{"formula": "Na2Sc2Ti3SnO12", "sg": "R3", "xc": "vdW-DF3-opt2", "remark": "doubtful: it includes the strain energy of another functional's geometry", "formation energy referenced to the R3 phases of NaScTi2O6 and NaScSn2O6 [meV atom⁻¹]": 18.54}